{"formula": "Sr4GaCN5", "sg": "P2_1/c, No. 14", "xc": "r2SCAN meta-GGA", "n(Ga 4s) per atom summed over filled states": 0.9, "occupied Ga 4s band center relative to the valence band maximum [eV]": -7.29, "n(Ga 4p) per atom summed over filled states": 1.4, "occupied Ga 4p band center relative to the valence band maximum [eV]": -3.70, "n(C 2p) per atom summed over filled states": 2.0, "occupied C 2p band center relative to the valence band maximum [eV]": -6.70}
{"formula": "Fr2S2", "sg": "Immm, No. 71", "xc": "r2SCAN+rVV10", "avg. Bader vol. (Fr) [Å³]": 44.5, "avg. Bader vol. (S) [Å³]": 35.2}
{"formula": "B11 AgZr", "sg": "P4/nmm, No. 129", "xc": "r2SCAN meta-GGA", "bulk modulus K [GPa]": 115}
{"formula": "VAlMgO4", "sg": "Imma, No. 74", "xc": "r2SCAN+U shifted to the HSE06 gap", "real part of the refractive index for E ∥ a at 589 nm": 1.85, "b-axis refractive index at 589 nm": 1.90, "refractive index n_c at 589 nm": 1.93}
{"formula": "LiCu3TiSe4", "sg": "P-43m", "xc": "r2SCAN meta-GGA", "avg. Bader vol. (Li) [Å³]": 3.9, "avg. Bader vol. (Cu) [Å³]": 15.4, "avg. Bader vol. (Ti) [Å³]": 10.1, "avg. Bader vol. (Se) [Å³]": 31.5}
{"formula": "NbRhP", "sg": "Pnma", "xc": "r2SCAN meta-GGA", "C11 [GPa]": 305, "C12 [GPa]": 223, "C13 [GPa]": 170, "C22 [GPa]": 336, "C23 [GPa]": 187, "C33 [GPa]": 427}
{"formula": "AgTlTeBr6", "sg": "P312, No. 149", "xc": "r2SCAN+rVV10", "energy spacing of the two uppermost valence bands [eV]": 0.30}
{"formula": "ThBaTe4", "sg": "C2/m, No. 12", "xc": "r2SCAN+rVV10", "formation energy [eV/atom]": -1.48}
{"formula": "VScAc2O6", "sg": "P2_1/c, No. 14", "xc": "r2SCAN+U", "calculated VBM–CBM gap [eV]": 1.27}
{"formula": "SrBa", "sg": "P2_1/m, No. 11", "xc": "r2SCAN meta-GGA", "relative change in magnetic moment per unit volumetric strain, (dM/M)/(dV/V)": 0.26, "bulk modulus [GPa]": 9.8}
{"formula": "NdKTe4", "sg": "P4/nbm, No. 125", "xc": "HSE06 hybrid DFT", "remark": "4f levels left out", "calculated VBM–CBM gap [eV]": 0.77}
{"formula": "Ga4CuNi5", "sg": "P4/mmm, No. 123", "xc": "r2SCAN meta-GGA", "interband part of Im ε(ω) at a photon energy of 3 eV": 6.7, "interband part of Im ε(ω) at a photon energy of 5 eV": 11}
{"formula": "UTlNaS3", "sg": "P2_1/m, No. 11", "xc": "HSE06 hybrid DFT", "calculated VBM–CBM gap [eV]": 1.95}
{"formula": "PdAg2F4", "sg": "I4/mmm, No. 139", "xc": "r2SCAN meta-GGA", "hole effective mass in the ab plane [m_0]": 2.9, "effective hole mass along the crystallographic c axis [m_0]": 6.6}
{"formula": "NpHgSr2S5", "sg": "Cmc2_1, No. 36", "xc": "r2SCAN+rVV10", "net spin moment [Bohr magnetons per atom]": 0.33}
{"formula": "YbNaSiO4", "sg": "Pnma, No. 62", "xc": "r2SCAN meta-GGA", "ΔE_hull [meV atom⁻¹]": 0.0, "cohesive energy E_c [eV/atom]": 5.78, "crystallographic density D_x [g/cm3]": 5.38, "formation energy E_f calculated with spin–orbit coupling (SOC) [eV/atom]": -3.069}
{"formula": "NbVGeC", "sg": "P-3m1", "xc": "r2SCAN meta-GGA", "avg. Bader vol. (Nb) [Å³]": 12.8, "avg. Bader vol. (V) [Å³]": 9.2, "avg. Bader vol. (Ge) [Å³]": 19.1, "avg. Bader vol. (C) [Å³]": 11.2}
{"formula": "C15H14N2O2S", "sg": "P-1, No. 2", "xc": "r2SCAN+rVV10", "electric field gradient V_zz at S [×10²¹ V/m²]": 20.4, "η of the EFG at S": 0.80, "S quadrupolar coupling magnitude [MHz]": 34.2, "frequency of the uppermost S NQR line [MHz]": 18.9}
{"formula": "Ca2In2S5", "sg": "P-3m1", "xc": "r2SCAN+rVV10 shifted to the HSE06 gap", "n_⊥c (λ = 589 nm)": 2.34, "refractive index n_c at 589 nm": 2.53}
{"formula": "GaPdZr6", "sg": "Pm-3, No. 200", "xc": "r2SCAN meta-GGA", "Zr 4d partial density of states at the Fermi level per eV per Zr atom": 1.29, "Pd 4d partial density of states at the Fermi level per eV per Pd atom": 0.19, "Ga 4s partial density of states at the Fermi level per eV per Ga atom": 0.038, "Ga 4p partial density of states at the Fermi level per eV per Ga atom": 0.18}
{"formula": "Li2SbCO7P", "sg": "P2_1/m, No. 11", "xc": "r2SCAN + spin-orbit coupling", "valence-band spin splitting [meV]": 0.00, "spin-splitting parameter α of the valence band [eV Å]": 0.00, "SOC-induced conduction-band spin splitting [meV]": 0.00, "spin-splitting coefficient α for conduction electrons [eV Å]": 0.00}
{"formula": "NH4FeS2O8", "sg": "R3, No. 146", "xc": "r2SCAN+U+rVV10", "density of states effective mass for electrons [m_0]": 20, "effective conduction band density of states (300 K) [cm⁻³]": 2.2e+21, "energy separation to the next conduction band of the same spin [eV]": 0.01, "effective hole mass [m_0]": 5.4, "hole density-of-states effective mass [m_0]": 5.7, "N_V (300 K) [cm⁻³]": 3.5e+20}
{"formula": "Nd4Ni7In8", "sg": "Cmmm", "xc": "r2SCAN meta-GGA", "volume per atom [Å³/atom]": 19.9}
{"formula": "Sn5Ag", "sg": "Cmmm, No. 65", "xc": "r2SCAN meta-GGA", "R(450 nm) [%]": 84, "R(550 nm) [%]": 82, "R(633 nm) [%]": 82, "R(650 nm) [%]": 81}